When W2MnPtNi2 (P4mm, No. 99) is calculated with WC (remark: not the ground state), the net magnetic moment μ is 0.51 μB/atom.

We ran vdW-DF on TiTaNiGa5 (P4/mmm) and found that its net magnetic moment μ is 0.07 μB/atom.

When NpP2 (P4/nmm, No. 129) is calculated with DFT-LDA, the net magnetic moment μ is 0.81 μB/atom.

We ran WC on FeCo4Pt (F-43m, No. 216) and found that its net magnetic moment μ is 1.67 μB/atom.

When NbMn2Ga (Fm-3m) is calculated with r2SCAN meta-GGA, the net magnetic moment μ is 1.38 μB/atom.

We ran r2SCAN meta-GGA on MoMnAs (P4/nmm, No. 129) (+1.5% uniaxial strain parallel to [100]) and found that its net magnetic moment μ is 0.00 μB/atom.

When MnS6F2 (C2/m, No. 12) (in the ferromagnetic phase) is calculated with BEEF-vdW, the net magnetic moment μ is 0.56 μB/atom.

We ran DFT (PBEsol) on Ti3MoRu3Co (P4mm, No. 99) and found that its net magnetic moment μ is 0.19 μB/atom.

When Ti2MnRu3 (P4/mmm, No. 123) (using the V2MnRu3 cell parameters) is calculated with mBEEF, the net magnetic moment μ is 0.59 μB/atom.

We ran r2SCAN+SOC on PuIr3B2 (P6/mmm, No. 191) ((0001) biaxial strain, ε = +0.8%) and found that its net magnetic moment μ is 0.85 μB/atom.

When ScRh2CoB (P4/mmm, No. 123) is calculated with r2SCAN meta-GGA, the net magnetic moment μ is 0.20 μB/atom.

We ran LAK on Ba2FePbO6 (Fm-3m) (at 6 GPa) (remark: not the ground state) and found that its net magnetic moment μ is 0.40 μB/atom.

When Tm3PbC (Pm-3m, No. 221) is calculated with DFT-LDA, the net magnetic moment μ is 0.98 μB/atom.

We ran rMGGAC on Ba2MnNbO6 (Fm-3m, No. 225) (in the ferromagnetic phase) and found that its net magnetic moment μ is 0.40 μB/atom.

When MnB4 (Immm, No. 71) (+4.5% shear, axes [001] and [100]) is calculated with r2SCAN meta-GGA, the net magnetic moment μ is 0.13 μB/atom.

When NbTiCo10 (P312, No. 149) (pressure: 1.5 GPa) is calculated with r2SCAN meta-GGA (remark: doubtful), the net magnetic moment μ is 1.13 μB/atom.

When Ba2LuRuO6 (Fm-3m) (started as P-1) is calculated with HSE12 (remark: not the ground state), the net magnetic moment μ is 0.30 μB/atom.

When Mg2ZrMnN4 (P2/m, No. 10) is calculated with MS-PBEl, the net magnetic moment μ is 0.38 μB/atom.

We ran r2SCAN meta-GGA on KNdO2 (R-3m, No. 166) and found that its net magnetic moment μ is 0.75 μB/atom.

We ran EV93 on CuCo5Ge3 (P63/mcm, No. 193) and found that its net magnetic moment μ is 0.30 μB/atom.

When CsCl-type CoSi (↑↓↑↓ spin stacking of (110) planes) is calculated with rVV10, the net magnetic moment μ is 0.00 μB/atom.

When Sc2CrNi9 (P4/mmm, No. 123) (+0.5% uniaxial strain parallel to [001]) is calculated with BEEF-vdW, the net magnetic moment μ is 0.09 μB/atom.

When HfZrIr2Co2Pb2 (P-4m2) is calculated with MGGAC, the net magnetic moment μ is 0.50 μB/atom.

When FePt3Ni12 (P4/mmm, No. 123) (pressure: 4 GPa) is calculated with r2SCAN meta-GGA, the net magnetic moment μ is 0.81 μB/atom.

We ran HSE06 hybrid DFT on Co2Ru4Ni6Cu3 (C2/m, No. 12) (-0.75% uniaxial strain parallel to [010]) (remark: doubtful: the run may have ended in a false, metastable or unconverged electronic or spin state) and found that its net magnetic moment μ is 0.69 μB/atom.

When pyrolusite (MnO2) ((001) biaxial strain, ε = +0.75%) is calculated with TASK, the net magnetic moment μ is 0.00 μB/atom.

When Fe2Au3Ge (P63/mmc) is calculated with PBEsol+SOC, the net magnetic moment μ is 1.01 μB/atom.

We ran DFT (PBEsol) on ScFeCo (Imma, No. 74) and found that its net magnetic moment μ is 0.72 μB/atom.

When Rh2MnIn (P4/mmm, No. 123) (ferromagnetic alignment) is calculated with DFT (PBEsol), the net magnetic moment μ is 1.08 μB/atom.

When Ca3FeN3 (Cmcm, No. 63) is calculated with r2SCAN meta-GGA, the net magnetic moment μ is 0.43 μB/atom.

When NaFeSb2O6 (R3, No. 146) is calculated with v2-sregTM (remark: not the ground state), the net magnetic moment μ is 0.50 μB/atom.

We ran DFT-LDA on Cu2FeSnS4 (I-42m, No. 121) (remark: not the ground state) and found that its net magnetic moment μ is 0.48 μB/atom.